When a Si atom (bonded to 1 F at 1.59 Å, 2 O at 1.60 to 1.61 Å and 1 Si at 2.32 Å; bonded to the added F; 1.3 Å into the amorphous SiO2 from the interface) at a Si dangling bond (backed by two O and one Si) with added F (charge 0; 1.7 Å into the amorphous SiO2 from the interface) in a stack of Si(110) with an overlayer of SiO2 is calculated with HSE06 ΔSCF (remark: atoms' shifts narrowly missed their lab check; one small model of the interface; the frozen core made Si's shifts 12% too large in test molecules), the change in the same atom's Si 2p binding energy on introducing the defect is 0.85 eV.
We ran r2SCAN on the 11 non-hydroxyl O atoms (those within 4 Å of the defect) at interstitial H (charge +1; as a hydroxyl; nearest metals Zn at 2.4 Å, In at 2.6 Å, In at 2.7 Å, In at 2.8 Å and Zn at 2.8 Å) in a-In-Zn-O (cation ratio In:Zn = 5:1) (remark: not checked against measurements; a learned potential made the glass; without the cell's charged background, about 0.2 eV higher per unit of positive charge) and found that its mean O 1s ΔBE (initial state, same atoms, defective minus defect-free) is 0.04 eV.
When tBuNH2 adsorbed on bare monoclinic HfO2(-111) (coverage 0.76 per nm², intact) is calculated with ωB97M-V//r2SCAN+rVV10, the adsorption energy E_ads (negative = exothermic) is -1.81 eV.
We ran one-shot HSE06 on r2SCAN+rVV10 orbitals and geometries on a free-standing (211) film of 5 cation layers cut from antipolar orthorhombic (Pbca) Hf0.5Zr0.5O2 (indexed on a 10.0 × 5.2 × 5.1 Å cell, Hf and Zr in alternate planes, at +3% biaxial strain, bare) (remark: this method missed its lab check; it may have no barrier to the lower form; only metastable; the k-mesh can miss a band edge) and found that its bulk-referenced IP of the surface with the higher vacuum energy is 7.66 eV and its bulk-referenced IP of the surface with the lower vacuum energy is 7.57 eV.
When the product complex of the gas-phase protolysis SiF3NH2 + NH3 → SiF2(NH2)2 + HF (singlet) is calculated with ωB97M-V//ωB97X-D3(BJ) (remark: not checked against measurements), the enthalpy change from the free reactants at 298 K is 36.9 kJ mol⁻¹.
We ran r2SCAN on HSE06 geometries on a defect pair of a Ge substitutional on Si and a vanadium substitutional on Si in 4H-silicon carbide (4H polytype, charge 0, spin 1/2, on the hexagonal site of Si and the quasi-cubic site of Si, about Cs symmetry, nucleus: Si with 4 C at 1.86 to 1.89 Å, 3.09 Å from the atom with the most spin, mean of 2 alike) and found that its net unpaired spin inside the atomic Voronoi polyhedron is 0.009 electrons.
We ran PBEsol ΔSCF on r2SCAN geometries on the Si_Al–Zn_Al pair in α-alumina (charge 0, atom: Zn with 6 O at 1.91 to 2.25 Å, part of the defect) (remark: such values missed their lab check, which had only other elements) and found that its Zn 2p core-level shift with respect to Zn_Al in the -1 charge state is 0.59 eV.
When a surface O atom (bonded to 2 H and Zr; donating an H bond to O; 0.5 Å above the adsorbate-free surface's top heavy atom) beside reacted 2,2,6,6-tetramethyl-3,5-heptanedione (enol) (split into C11H19O2 (on Zr) and H (on O)) on surface-hydroxylated m-ZrO2(-111) (4.5 OH_br/nm²) (adsorbate coverage of 0.56 per nm²) is calculated with r2SCAN on r2SCAN+rVV10 geometries (remark: other products may be lower), the Bader charge on O in the ground state is -1.34 e and the atoms-in-molecules (AIM) charge on O with the core vacancy present and its charge counted is -0.84 e.
We ran RPBE//rev-vdW-DF2 on the reaction Me-amd* → CH3NC(CH3)NCH2* + H* on Ru(10-15) precovered with 17.7 Si per nm² (1.35 nm² cell, Me-amd: N,N'-dimethylacetamidinate) (remark: an adsorbed state may be short-lived; the surface itself rearranges; the layer rearranges into a lower form than its reference; the layer is metastable; a lower path, on which other bonds change too, may exist) and found that its reverse activation barrier from the separately adsorbed products is 2.15 eV.
We ran r2SCAN + one-dimensional multiphonon theory with HSE06 coupling on Re_Ti in antiferrodistortive strontium titanate (total magnetic moment 2 μB for q = +1 and 3 μB for q = 0) (remark: the carrier changes its orbital on the way; depends on the cell's size; may include a distortion of the host itself; from an extrapolated curve; such values missed their lab check badly, and real capture can be far faster) and found that its direct MPE hole capture cross section at room temperature (initial charge 0) is 3.1e-19 cm².
We ran HSE06 on Ru on Ge's site in rutile GeO2 [P42/mnm] (charge +1, spin 3/2, about D2h symmetry, nucleus: O with 3 Ge at 1.88 to 1.91 Å, 3.45 Å from the atom with the most spin, mean of 4 alike) and found that its smallest-magnitude principal value of the ¹⁷O hyperfine tensor is -1.82 MHz, its intermediate-magnitude principal value of the ¹⁷O hyperfine tensor is -1.91 MHz, its oxygen-17 hyperfine interaction tensor eigenvalue farthest from zero is -3.72 MHz and its core-polarization contribution to the ¹⁷O isotropic hyperfine coupling constant is 0.56 MHz.
We ran r2SCAN molecular dynamics on the recoil ejection of F from the surface of H-covered Si(111) (one H on each first-layer Si) after incorporating 5.2 HF units per nm² of surface (outward normal impulse on an outermost fluorine atom bound to 1 surface silicon atom, recoil energy 8.741 eV, one trajectory in a 1.15 nm² simulation cell at 0 K) and found that its strongest attractive force pulling the fluorine atom back towards the surface is 4.24 eV/Å, its outward normal displacement of F at peak force is 0.62 angstrom, its off-normal flight angle at the point of F escape is 34 deg, its lateral kinetic energy of the F atom as it clears the surface is 0.32 eV, its kinetic energy in the slab upon escape of the fluorine atom is 1.29 eV and its greatest atomic displacement in the substrate at the instant the recoiling F escapes is 1.32 angstrom.
We ran RPBE//rev-vdW-DF2 on the reaction H2* + I* → HI* + H* on Al-terminated θ-CuAl2(001) precovered with 6.8 I per nm² (supercell area of 1.46 nm²) (remark: the surface itself rearranges; the path may rise further; only an estimate, as no saddle converged) and found that its barrier height from the separately adsorbed reactants is 0.47 eV and its reverse activation barrier from the separately adsorbed products is 0.73 eV.
We ran r2SCAN on HSE06 geometries on the Ca_Ga–Sc_Ga pair in wurtzite gallium nitride [P63mc] (charge 0, spin 1/2, about C1 symmetry, nucleus: N with 3 Ga at 1.96 to 1.99 Å and 1 Ca at 2.25 Å, with the most spin) (remark: in a test radical the isotropic part was over 25% off the all-electron value) and found that its ¹⁴N isotropic hyperfine coupling constant is 44.0 MHz and its ¹⁴N anisotropic hyperfine constant b (A∥ = a + 2b) is 30.9 MHz.
We ran r2SCAN+rVV10 on the reaction Al-O + H2 → Al-H + H-O of one molecule with one Al-O bond in amorphous phase of Al3O3N (at one 1.84 Å bond picked as typical, with the attacked Al bonded to 3 O and 1 N, and the leaving O to 3 Al at angles of 112° and 141° to the bond, before the molecule comes) (remark: a learned potential made the glass) and found that its net atomic charge on the attacked Al (Bader) is 2.46 e and its q_Bader(leaving O) is -1.68 e.
When gaseous Si(NHMe) (name: (methylamido)silicon) is calculated with binary-encounter-Bethe (BEB) theory on G0W0 levels//ωB97X-D3(BJ) (remark: this method missed its lab check), the peak value of the total electron ionisation cross-section Q_ion is 9.69 Å².
When gaseous Ta(OEt)3 (name: triethoxotantalum) is calculated with binary-encounter-Bethe (BEB) theory on G0W0 levels//ωB97X-D3(BJ) (remark: not checked against measurements), the ⟨σ_ion v⟩ for Maxwellian electrons at kT_e = 2 eV is 3.5e-15 m³/s, the ⟨σ_ion v⟩ for Maxwellian electrons at kT_e = 3 eV is 1.4e-14 m³/s, the ⟨σ_ion v⟩ for Maxwellian electrons at kT_e = 5 eV is 5.7e-14 m³/s and the ⟨σ_ion v⟩ for Maxwellian electrons at kT_e = 10 eV is 2.3e-13 m³/s.
We ran r2SCAN+rVV10 on the band of the Si-O stretch of OH bonded to Hf and Si (one mode per cell) at the reacting site after the step O-HfCl3* + H2O2 → O-HfCl2(OOH)* + HCl (earlier: HfCl4 binds at O-H and loses Cl as HCl) on low-cristobalite SiO2(101) (single-silanol coverage: 4.9 nm⁻²) (1.6 nm² surface cell) (remark: such values missed their lab check in r2SCAN+rVV10; the product may have lower forms; less sure, as it couples to atoms that were held) and found that its harmonic wavenumber is 828 cm⁻¹ and its vibrational wavenumber in the harmonic approximation with hydrogen exchanged for deuterium is 812 cm⁻¹.
When Al(acac)I2 adsorbed on Al/Cu-terminated η2-CuAl(001) (axes b < c < a) (acac: acetylacetonate) is calculated with rev-vdW-DF2 (remark: some starts fell apart, so it may be short-lived), the longest Al-I bond length in the adsorbate is 2.60 angstrom.
We ran HSE06 on r2SCAN geometries on a Ga atom (with a share of the trapped electrons; neighbours O at 1.88, 1.89, 2.12 and 2.14 Å; nearest metal In at 2.71 Å; 1.95 Å from the defect) at an O vacancy (charge 0; the missing O was bonded to 2 In and 2 Ga; nearest metals In at 1.9 Å, Ga at 1.9 Å, Ga at 2.4 Å, In at 2.4 Å and In at 3.6 Å) in amorphous In-Ga-Zn oxide (In:Ga:Zn = 2:3:1) (remark: such values missed their lab check; a learned potential made the glass) and found that its ⁷¹Ga QCC (C_Q) is -19.7 MHz and its η_Q is 0.69.
When a vanadium substitutional on In in cubic indium oxide (net charge +1, electron spin 1/2, host In site with 6 bonds to O averaging 2.19 Å, symmetry close to C2) is calculated with HSE06, the total net spin on indium atoms is 0.02 electrons, the total net spin on oxygen atoms is -0.02 electrons and the total net spin on vanadium atoms is 1.00 electrons.
When Cr_In in zincblende indium arsenide [F-43m] (charge state +1, 2 unpaired electrons) is calculated with r2SCAN (remark: the host's gap nearly or wholly closes in this functional), the Cr–As stretching force constant for the 4 nearest As neighbors is 5.3 eV/Å².
When the gas-phase formation of ScClI2 and HCl from ScCl2I and HI by protonolysis is calculated with collision-limit rate theory on ωB97M-V//ωB97X-D3(BJ) (remark: this method missed its lab check on rates; no saddle was found, and the real rate may be far lower), the log₁₀ of the upper-bound fraction of reactive collisions at 100 °C (infinite-pressure limit) is -2.0, the log₁₀ of the upper-bound fraction of reactive collisions at 200 °C (infinite-pressure limit) is -1.6, the log₁₀ of the upper-bound fraction of reactive collisions at 300 °C (infinite-pressure limit) is -1.3 and the log₁₀ of the upper-bound fraction of reactive collisions at 400 °C (infinite-pressure limit) is -1.2.
We ran r2SCAN on an O atom (bonded to 1 Ga and 2 Zn; 2.87 Å from the defect) at an O vacancy (charge +2; the missing O was bonded to 4 Zn; nearest metals Zn at 2.1 Å, Zn at 2.4 Å, Zn at 2.6 Å, Zn at 3.0 Å and Ga at 3.2 Å) in a-Ga-Zn-O (cation ratio Ga:Zn = 1:5) (remark: not checked against measurements; a learned potential made the glass; includes a lasting rearrangement of the glass; without the cell's charged background, about 0.2 eV higher per unit of positive charge; with the core hole its sign may differ) and found that its O 1s binding energy shift without final-state effects, relative to the O average in the defect-free film is -0.04 eV and its initial-state ΔBE(O 1s) vs. the same atom without the defect is 0.06 eV.
We ran r2SCAN+rVV10 on the band of the scissor of NH2 bonded to Hf and Si (mixed with the scissor of NH2 bonded to Si; one mode per cell) at the reacting site after the step N-H* + HfCl4 → N-HfCl3* + HCl on β-Si3N4(10-10) with 4.5 NH2 and 4.5 NH per nm² (1.3 nm² cell) (remark: such values missed their lab check in r2SCAN+rVV10; the product may have lower forms) and found that its harmonic wavenumber is 1601 cm⁻¹ and its vibrational wavenumber in the harmonic approximation with hydrogen exchanged for deuterium is 1179 cm⁻¹.
We ran HSE06 (relaxed in HSE06) + transition-state theory with r2SCAN prefactors on interstitial hydrogen in amorphous indium hafnium oxide (In:Hf = 5:1) (averaged over sites) (remark: a learned potential made the glass; not checked against measurements; in r2SCAN it would probably ionise first at some sites) and found that its log10(k/s⁻¹) of the lowest-barrier metal-to-metal H hop at 100 °C, q = -1 is 1.6, its log10(k/s⁻¹) of the lowest-barrier metal-to-metal H hop at 250 °C, q = -1 is 5.0 and its log10(k/s⁻¹) of the lowest-barrier metal-to-metal H hop at 400 °C, q = -1 is 6.9.
When an unsupported Ø 0.82 nm nanowire with [10-10] axial orientation, made of ditantalum nitride [P-3m1] (21 atoms per unit cell, composition Ta14N7, T = 300 K, transport along the wire axis) is calculated with PBEsol on rescaled r2SCAN geometries (remark: not checked against measurements), the Sharvin conductance is 2.22 G₀, the G_ballistic/A is 0.329 ×10¹⁵ S/m², the conductance per unit cross section relative to bulk in the ballistic limit is 0.472, the conductivity ratio σ/σ_bulk assuming equal, constant relaxation times is 0.108 and the ratio of majority-spin to total ballistic conductance is 52 %.
We ran rev-vdW-DF2 on Mo(PhMe)2 adsorbed on Mo(110) precovered with 9.1 H per nm² (supercell area of 1.75 nm²) and found that its net atoms-in-molecules (AIM) charge of the adsorbate is -0.52 e, its work-function difference between the surface with and without the adsorbate is -1.02 eV and its ω_max of the adsorbate (harmonic) is 3093 cm⁻¹.
When the Hf(NH)F3*-to-Hf(HF)NF2* step over the Hf/N-terminated HfN(100) facet is calculated with r2SCAN+rVV10//rev-vdW-DF2 (remark: this method puts whole depositions too far uphill), the reaction energy at infinite separation of the adsorbed species is 3.18 eV.
We ran r2SCAN on a Ga atom (bonded to 6 O; 3.83 Å from the defect) at an O vacancy holding one H (charge -1; as H on metal; the missing O was bonded to 2 Ga; nearest metals Ga at 1.9 Å, Ga at 2.3 Å, Zn at 2.6 Å, Ga at 2.9 Å and Zn at 3.0 Å) in amorphous indium gallium zinc oxide with an atomic ratio of In:Ga:Zn = 1:4:1 (remark: such values missed their lab check; a learned potential made the glass; metals trap two of the electrons, and in HSE06 such forms are almost never as stable as charge +1; the sign means little, as η is near 1) and found that its ⁷¹Ga QCC (C_Q) is -14.4 MHz and its η_Q is 0.92.
When ordered Ir-for-Cu substitution (1 per 16 Cu sites) in copper [Fm-3m] (neutral Cu15Ir cell, space group Im-3m) is calculated with PBEsol, the average lattice parameter a referred to the host unit cell is 3.585 angstrom.
We ran DD-PBE0 on HSE06 geometries on Be on B's site next to a vacancy of N in BN [F-43m] (charge +1, spin 1/2, about C3v symmetry) and found that its total net spin on boron atoms is 0.69 electrons, its total net spin on beryllium atoms is 0.12 electrons and its total net spin on nitrogen atoms is 0.19 electrons.